DFT results

[r2SCAN+U] CaCu₂MnO₆ (space group C2/m): formation enthalpy = -1.61 eV per atom